{"formula": "Bi2InTe6Tl3", "sg": "C2/m", "xc": "r2SCAN+rVV10", "nearest neighbours (In–Te) [Å]": 3.01, "nearest neighbours (Bi–Te) [Å]": 3.14, "nearest neighbours (Tl–Te) [Å]": 3.36}
{"formula": "Ga3Hf2Zr3", "sg": "P6_3/mcm", "xc": "r2SCAN", "nearest neighbours (Zr–Ga) [Å]": 2.76, "nearest neighbours (Hf–Ga) [Å]": 2.86}
{"formula": "Bi2Cs5Li", "sg": "P6_3/mmc", "xc": "r2SCAN+rVV10", "nearest neighbours (Li–Bi) [Å]": 2.68, "nearest neighbours (Cs–Li) [Å]": 3.84, "nearest neighbours (Cs–Bi) [Å]": 3.85}
{"formula": "Tl3TbY2Te6", "sg": "C2/m", "xc": "r2SCAN+rVV10", "nearest neighbours (Tb–Te) [Å]": 3.09, "nearest neighbours (Y–Te) [Å]": 3.09, "nearest neighbours (Tl–Te) [Å]": 3.43}